Computed values

HSE06 run on Cd5MnZrHf5 (#44) (remark: doubtful: it includes the strain energy of another functional's geometry) finished: energy of formation = 0.13 eV per atom
PET-OMat-S (machine-learned potential) run on cubic perovskite lanthanum scandate (remark: without LO-TO splitting) finished: top optical phonon = 624 cm⁻¹
PBEsol run on B2 PdMn, biaxial ε∥ = -1.2%, (001) plane (remark: not the ground state) finished: density = 9.242 g/cm³, mean distance to the nearest neighbour = 2.661 Å, shortest distance from Mn to its first shell of neighbours = 2.661 Å, longest distance from Mn to its first shell of neighbours = 2.661 Å, strain normal to the (001) plane = 2.735 %
LDA run on VHfBr6 (#162), ↑↑ spin arrangement finished: largest spin moment on one atom = 2.172 μB
LDA run on GaZnFe4 (#12), ↑↑ spin arrangement finished: calculated band gap = 0.00 eV
MS-B86bl run on Mn3Ti2Sc (#123) (remark: doubtful: it includes the strain energy of another functional's geometry) finished: energy of formation = -0.06 eV per atom
HSE06 run on In2LaNaI6 (#146), uniaxial [0001] strain of -3% (remark: doubtful: two programs disagree under PBEsol) finished: mean electron mass = 1.55 electron masses
r²SCAN run on TiZr4N5 (#166) finished: lattice constant a = 3.204 Å, lattice constant c = 39.08 Å, density = 6.924 g/cm³, mean distance to the nearest neighbour = 2.252 Å
PBEsol+D3(BJ) run on Ag3Na2RbP2 (#166) finished: hole mass (harmonic mean over directions) = 0.155 m_e
PET-OMat-S (machine-learned potential) run on SnReS4 (Pmma) (remark: doubtful: the cells may differ in a second way, such as a distortion that only some of them made, so their differences needn't come from the stated change) finished: energy of formation = -0.18 eV per atom
r²SCAN+D3(BJ) run on C10H8ClP3 (#2) finished: energy of formation = 0.06 eV per atom
PET-OMAD-S (machine-learned potential) run on InPd5 (#65), +3.6% [010]/[100] shear strain finished: energy relative to the unstrained cell = 4.821 meV/atom, shear stress = 2.847 GPa